Simulation summary

interstitial H near the interface of amorphous La2O3 on amorphous HfO2, 0.7 Å into the amorphous La2O3 from interface 1, bonded to 1 O at charge +1, bonded to 1 Hf + 2 La at charge -1 / r²SCAN (remark: one site in one model; not converged with the cell's size; its depth differs with its charge; the same calculation in HSE06 missed its lab check) / +1/-1 CTL referenced to the VBM of amorphous La2O3 2.15 eV
amorphous In-Zn oxide (In:Zn = 1:3), Zn atom (neighbours O at 1.99, 2.03, 2.03 and 2.06 Å; nearest metal Zn at 2.78 Å; 2.34 Å from the defect) at interstitial H (charge +1; as a hydroxyl; nearest metals Zn at 2.3 Å, Zn at 2.4 Å, Zn at 2.5 Å, Zn at 2.8 Å and In at 3.3 Å) / r²SCAN (remark: not checked against measurements; a learned potential made the glass; includes a lasting rearrangement of the glass; without the cell's charged background, about 0.2 eV higher per unit of positive charge; with the core hole its sign may differ) / initial-state Zn 1s core-level shift (CLS) from the mean Zn binding energy in the defect-free film 0.16 eV / Zn 1s BE shift (initial state only, same atom, defective minus pristine) 0.33 eV
zinc-blende gallium arsenide, substitutional antimony impurity at the gallium site, net spin 0 μB at charge +2 and 1 μB at charge +1 / HISS (remark: such values missed their lab check) / free-to-bound emission linewidth at 0 K (electron capture in charge state +2) 0.15 eV / emission FWHM at 0 K for hole capture in charge state +1 0.15 eV
transfer of CH2CHCH2 from adsorbed Ni(CH2CHCH2) to the Ni(111) surface, leaving a Ni adatom / r2SCAN+rVV10//rev-vdW-DF2 (remark: the same calculation in rev-vdW-DF2 missed its lab check) / activation energy (Ea) relative to the adsorbed reactant state 0.32 eV
otherwise clean Al0.5Ga0.5N(10-10), reaction CH3* + H* → CH4(g) (recombinative desorption) at two bonded surface atoms (Ga-CH3 and N-H), 1.27 nm² cell / rev-vdW-DF2//r2SCAN+rVV10 (remark: r2SCAN+rVV10 missed its lab check on barriers; one random arrangement of the alloy) / Ea 2.30 eV / backward barrier from the adsorbed products 1.04 eV
bixbyite In2O3 (Ia-3), N on O's site next to Zn on In's site, charge +3, spin 1/2, on the In site with 6 O at a mean 2.19 Å, about C1 symmetry, nucleus: Zn with 1 N at 1.93 Å and 3 O at 1.93 to 1.95 Å, part of the defect, 1.93 Å from the atom with the most spin / HSE / ⁶⁷Zn quadrupolar coupling constant CQ 28.4 MHz / quadrupole asymmetry parameter 0.58 / Voronoi spin population of the atom 0.027 electrons / l = 0 projected spin population in the atom's PAW sphere 0.004 electrons / local p-channel spin population (PAW-sphere projection) 0.014 electrons / integrated d spin density inside the atomic PAW sphere 0.014 electrons
clean Si(111)-2×2 with adatoms, band of the symmetric Si-H stretch of SiH2 bonded to Cl and Si (one mode per cell) at the reacting site after the step SiH2Cl2(g) → SiH2Cl* + Cl* (at an adatom and the nearest rest atom (bare Si and bare Si)), 1.5 nm² cell / r2SCAN+rVV10 (remark: not checked against measurements; the product may have lower forms) / IR intensity per cell from the dynamic dipole normal to the surface 6.5 km/mol
(101)-oriented alpha-cristobalite SiO2 with 4.9 Q3 Si-OH surface sites per nm², band of the antisymmetric Ru-C stretch of CH bonded to two C and Ru (one mode per cell) at the reacting site before the step O-Ru(EtCp)* + N2H4 → O-Ru(NHNH2)* + EtCpH (earlier: Ru(EtCp)(dmpd) binds at O-H and loses dmpd as Hdmpd; dmpd = 2,4-dimethylpentadienyl), 1.6 nm² cell / rev-vdW-DF2 / mean bond distance of the stretching bonds 2.096 Å
SiH2Cl2 adsorbed on GaN(0001), with H on three in four of the top Ga atoms, coverage 0.95 per nm², reacted: split into SiH2Cl (on Ga and H) and Cl (on Ga), 1 Si-Cl bond opened / r2SCAN+rVV10 (remark: not checked against measurements; the slab has an unscreened polarization field; other products may be lower) / reactive adsorption energy relative to the gas-phase molecule (negative = exothermic) -1.24 eV
F loss from WF6* to give WF5* and F* on the Si-terminated (112) facet of tetragonal-phase WSi2 already carrying 6.4 Cl adatoms per nm², 1.24 nm² cell / rev-vdW-DF2 (remark: this method missed its lab check on clean surfaces' barriers; the layer has a lower arrangement that the search missed; the surface itself rearranges; may include a further rebuilding of the surface; it binds differently on the clean surface; the clean surface's value is doubtful) / ΔETS relative to the clean surface (gas-phase reference for both) 1.19 eV
α-MoO3(010) (initially bare) at a coverage of 10.8 HF/nm², 1.29 nm² cell / r2SCAN+rVV10 (remark: a rebuilt layer, which a real surface needn't reach; the slab may be too thin) / highest occupied energy level in the top half of the slab with respect to vacuum -8.39 eV / conduction band edge of the slab's upper half on the absolute (vacuum) scale -5.76 eV
4H-silicon carbide, substitutional selenium impurity at the carbon site, 4H polytype, charge +1, spin 1/2, on the hexagonal site of C, about Cs symmetry, nucleus: Se with 4 Si at 2.24 to 2.35 Å, part of the defect, 2.35 Å from the atom with the most spin / r2SCAN on HSE06 geometries / Voronoi spin population of the atom 0.020 electrons